Computed values

Compound  Space group  System  Method  Calculated energy gap [eV]
AsCdGaSe  #160  constrained to the CdGaSbSe lattice  rSCAN  0.00
Hf$_{2}$Si  #189  -  TPSS  0.00
Br$_{6}$CsPb$_{2}$Rb  #123  sheared by +2.4% between the [110] and [001] axes  GGA-PBEsol  1.40
NiPRh  #129  -  PBEsol+DMFT  0.00